With r2SCAN on HSE06 geometries, we obtain for W(i) in AsGa (charge +3, spin 3/2, about Td symmetry, nucleus: As with 4 Ga at 2.37 to 2.47 Å, 5.06 Å from the atom with the most spin, mean of 4 alike) (remark: the isotropic part lacks core polarization; in a test radical the isotropic part was over 25% off the all-electron value) a Fermi contact hyperfine constant of ⁷⁵As of 9.49 MHz and a ⁷⁵As anisotropic hyperfine constant b (A∥ = a + 2b) of 2.40 MHz.
Calculations on the As(N)–Mg(Ga) center in GaN (charge 0, spin 1/2, about C3v symmetry, nucleus: As with 3 Ga at 2.28 to 2.29 Å and 1 Mg at 2.52 Å, part of the defect and with the most spin) with PBEsol on HSE06 geometries (remark: the isotropic part lacks core polarization; in a test radical the isotropic part was over 25% off the all-electron value) yield a Fermi contact hyperfine constant of ⁷⁵As of 109 MHz and a ⁷⁵As anisotropic hyperfine constant b (A∥ = a + 2b) of 170 MHz.
Calculations on As on Ga's site in β-Ga2O3 [C2/m] (charge +1, spin 1/2, on the Ga site with 4 O at a mean 1.84 Å, about Cs symmetry, nucleus: As with 4 O at 1.77 to 1.92 Å, part of the defect and with the most spin) with r2SCAN on HSE06 geometries (remark: this charge is never the stable one; the isotropic part lacks core polarization; in a test radical the isotropic part was over 25% off the all-electron value) yield a Fermi contact hyperfine constant of ⁷⁵As of 4558 MHz and a ⁷⁵As anisotropic hyperfine constant b (A∥ = a + 2b) of 56.4 MHz.